[RPBE on r2SCAN geometries] TaB2 (P6/mmm), vanadium diffusing by the vacancy mechanism, on Ta's site, paired with a vacancy of Ta (remark: not checked against measurements): impurity–vacancy binding energy (positive if attractive) = -0.03 eV
[r2SCAN] Ti3SiC2 (P6_3/mmc), molybdenum diffusing by the vacancy mechanism, on Si's site, paired with a vacancy of Si (remark: not checked against measurements): impurity–vacancy binding energy (positive if attractive) = -0.04 eV
[RPBE on r2SCAN geometries] Nb2N (P-31m), lanthanum diffusing by the vacancy mechanism, on Nb's site, paired with a vacancy of Nb (remark: not checked against measurements): impurity–vacancy binding energy (positive if attractive) = 0.96 eV
[PBEsol on r2SCAN geometries] Ru2Al3 (I4/mmm), platinum diffusing by the vacancy mechanism, starting from Pt on Al's site and a vacancy of Al, whose lowest pair has Pt moved to Ru's site (remark: not checked against measurements; the host rearranges differently round the pair and the lone vacancy): impurity–vacancy binding energy (positive if attractive) = 0.73 eV
[r2SCAN] TiSi (Pnma), manganese diffusing by the vacancy mechanism, on Ti's site, paired with a vacancy of Ti, axes b < c < a (remark: not checked against measurements): impurity–vacancy binding energy (positive if attractive) = 0.21 eV
[r2SCAN] RuSi (Pm-3m), palladium diffusing by the vacancy mechanism, on Ru's site, paired with a vacancy of Ru (remark: not checked against measurements; may not be converged with the cell's size): impurity–vacancy binding energy (positive if attractive) = 0.40 eV
[r2SCAN] RuTi (Pm-3m), lithium diffusing by the vacancy mechanism, on Ti's site, paired with a vacancy of Ti (remark: not checked against measurements; may not be converged with the cell's size): impurity–vacancy binding energy (positive if attractive) = -0.36 eV
[r2SCAN] Ti2CN (I41/amd), Ir migration by the vacancy mechanism, an ordered alloy, on Ti's site, paired with a vacancy of Ti (remark: not checked against measurements): impurity–vacancy binding energy (positive if attractive) = 0.37 eV
[r2SCAN] TiAl3 (I4/mmm), yttrium diffusing by the vacancy mechanism, on Al's site, paired with a vacancy of Al (remark: not checked against measurements): impurity–vacancy binding energy (positive if attractive) = 0.54 eV
[PBEsol on r2SCAN geometries] TaSi2 (P6_222), potassium diffusing by the vacancy mechanism, on Si's site, paired with a vacancy of Si (remark: not checked against measurements): impurity–vacancy binding energy (positive if attractive) = 2.00 eV
[RPBE on r2SCAN geometries] HfC (Fm-3m), molybdenum diffusing by the vacancy mechanism, on Hf's site, paired with a vacancy of Hf (remark: not checked against measurements): impurity–vacancy binding energy (positive if attractive) = 0.79 eV
[PBEsol on r2SCAN geometries] Ti2AlC (P6_3/mmc), antimony diffusing by the vacancy mechanism, on Al's site, paired with a vacancy of Al (remark: not checked against measurements): impurity–vacancy binding energy (positive if attractive) = 0.21 eV
[r2SCAN] TiSi2 (Cmcm), magnesium diffusing by the vacancy mechanism, on Si's site, paired with a vacancy of Si, axes a < c < b (remark: not checked against measurements): impurity–vacancy binding energy (positive if attractive) = -0.09 eV
[r2SCAN] Mo3Al (Pm-3n), gold diffusing by the vacancy mechanism, on Mo's site, paired with a vacancy of Mo (remark: not checked against measurements): impurity–vacancy binding energy (positive if attractive) = 1.41 eV
[r2SCAN] WC (P-6m2), gallium diffusing by the vacancy mechanism, on W's site, paired with a vacancy of W (remark: not checked against measurements): impurity–vacancy binding energy (positive if attractive) = 0.70 eV
[RPBE on r2SCAN geometries] Re (P6_3/mmc), calcium diffusing by the vacancy mechanism, on Re's site, paired with a vacancy of Re (remark: not checked against measurements; may not be converged with the cell's size): impurity–vacancy binding energy (positive if attractive) = 1.06 eV
[optB86b-vdW on r2SCAN geometries] RhAl (Pm-3m), iridium diffusing by the vacancy mechanism, on Rh's site, paired with a vacancy of Rh (remark: not checked against measurements): impurity–vacancy binding energy (positive if attractive) = 0.09 eV
[PBEsol on r2SCAN geometries] OsAl (Pm-3m), tantalum diffusing by the vacancy mechanism, on Al's site, paired with a vacancy of Al (remark: not checked against measurements; in the lowest pair an atom of Os has filled the Al vacancy and left its own site empty): impurity–vacancy binding energy (positive if attractive) = 0.02 eV
[PBEsol on r2SCAN geometries] Ti2N (P42/mnm), Fe migration by the vacancy mechanism, on Ti's site, paired with a vacancy of Ti (remark: not checked against measurements): impurity–vacancy binding energy (positive if attractive) = 0.49 eV
[RPBE on r2SCAN geometries] Pd2Si (P-62m), lithium diffusing by the vacancy mechanism, on Pd's site, paired with a vacancy of Pd (remark: not checked against measurements): impurity–vacancy binding energy (positive if attractive) = 0.02 eV
[optB86b-vdW on r2SCAN geometries] HfN (Fm-3m), antimony diffusing by the vacancy mechanism, on N's site, paired with a vacancy of N (remark: not checked against measurements): impurity–vacancy binding energy (positive if attractive) = 0.36 eV
[RPBE on r2SCAN geometries] NbC (Fm-3m), rhenium diffusing by the vacancy mechanism, on Nb's site, paired with a vacancy of Nb (remark: not checked against measurements; the ideal crystal is unstable in this method): impurity–vacancy binding energy (positive if attractive) = 0.30 eV
[RPBE on r2SCAN geometries] IrO2 (P42/mnm), La migration by the vacancy mechanism, on Ir's site, paired with a vacancy of Ir (remark: not checked against measurements; a structure wasn't relaxed in its final electronic state; the host rearranges differently round the pair and the lone vacancy): impurity–vacancy binding energy (positive if attractive) = 0.89 eV
[PBEsol on r2SCAN geometries] Ta2C (P-3m1), Sc migration by the vacancy mechanism, on Ta's site, paired with a vacancy of Ta (remark: not checked against measurements): impurity–vacancy binding energy (positive if attractive) = 0.58 eV